Computed values

formula, symmetry, system, theory, remark, result
amorphous 4:1:1 indium-gallium-zinc oxide, -, "O atom (bonded to 3 In and 1 Ga; 3.29 Å from the defect) at interstitial H (charge +1; as a hydroxyl; nearest metals Ga at 2.6 Å, In at 2.6 Å, In at 2.8 Å, In at 3.0 Å and In at 3.3 Å)", r²SCAN, such values missed their lab check; a learned potential made the glass; the structure isn't a minimum in HSE06; includes a lasting rearrangement of the glass, oxygen-17 quadrupolar coupling C_Q -2.48 MHz; quadrupole asymmetry parameter η 0.53
surface reaction AlH(CH3)2_ad → Al(CH3)2_ad + H_ad on Al-terminated Al3Ti(110) in the presence of 6.4 coadsorbed I per nm², -, A = 1.4 nm², harmonic transition-state theory on r2SCAN+rVV10//rev-vdW-DF2, "the same calculation in rev-vdW-DF2 missed its lab check on clean surfaces' barriers; the surface itself rearranges; the layer rearranges into a lower form than its reference; an adsorbed state may be short-lived; the layer has a lower arrangement that the search missed; the barrier may be far too high, as the path may not begin at the reactant's lowest pose; counts from the reactant's rearranged layer; the top may be too high, as its layer is in a higher form than the reactant's", log10 of the forward rate constant in s⁻¹ at 200 °C 10.3; log10 of the forward rate constant in s⁻¹ at 300 °C 10.6; log10 of the forward rate constant in s⁻¹ at 400 °C 10.8
hexagonal vanadium disilicide, "P6222, no. 180", "free-standing wire, 1.17 nm across and running along [2-1-10],, 39 atoms per unit cell, composition V13Si26", r²SCAN, "partly reconstructed from the ideal cut; magnetic here, unlike the bulk, perhaps spuriously", max. site magnetic moment 1.87 μ_B; algebraically smallest magnetic moment on any atom (largest moment defined as positive) -0.62 μ_B; signed sum of atomic magnetic moments in the 39-atom cell 1.52 μ_B
[TiF2(OH)3(H2O)]⁻/[TiF2(OH)3(H2O)]²⁻ redox couple in water, -, -, ωB97M-V/SMD//B3LYP-D4 with 12 explicit outer waters, the method's mean absolute error on like measurements is 0.19 V, standard reduction potential on the SHE scale -0.78 V
Y_Ta in a-TaC, -, average over sites, RPBE on r2SCAN geometries, not checked against measurements; a learned potential made the glass; some hops differ from the host atom's; sites were chosen for an easy hop of the host's atom, "binding energy with an adjacent tantalum vacancy, positive when binding is favorable 0.67 eV"
2H-moly disulfide, -, "fluorine incorporated on the sulfur sublattice paired with oxygen incorporated on the sulfur sublattice (FS–OS), 2H polytype, at the measured lattice, charge 0, Cs symmetry, local vibrational mode: the highest of 4", PBEsol, -, harmonic frequency 526 1/cm
clean (110) surface of In0.5Ga0.5As, -, "surface Ga atom (bonded to 3 As, and to N of the adsorbate; 0.6 Å below the adsorbate-free surface's top heavy atom) beside intact adsorbed N2H4, coverage 0.69 × 10¹⁴ cm⁻²", HSE06 ΔSCF on r2SCAN+rVV10 geometries, "its lab check passed, but had no case like this; the alloy is an ordered stand-in; its calibration, in a metal, may not carry over", "Ga 2p3/2 binding energy (referenced to the vacuum level of the adsorbate-free surface, calibrated to one measured line) 1121.79 eV"
Cu2O, Pn-3m, "N on O's site, net spin 2 μB at charge +1 and 1 μB at charge 0", HISS, "such barriers missed their lab check, and real ones can be far lower", "classical barrier to hole trapping by the defect in charge state 0, from configuration-coordinate curves 0.01 eV; ΔEb for h⁺ capture (Marcus), initial charge state 0 0.01 eV"